DFT results

- SnPbSr2O (P4/mmm, #123): SOGGA11-X average volume per atom 26.6 Å^3/atom